LAK on r²SCAN geometries predicts that an O atom (bonded to 1 In, 1 Ga and 1 Zn; 3.99 Å from the defect) at an O vacancy (charge +2; the missing O was bonded to 1 In and 2 Ga; nearest metals In at 2.5 Å, Ga at 2.6 Å, Ga at 2.8 Å, Zn at 3.3 Å and Zn at 3.3 Å) in low-density amorphous InGaZnO₄ (4.75 g/cm³) (remark: such values missed their lab check; a learned potential made the glass) has a ¹⁷O C_Q of 4.72 MHz.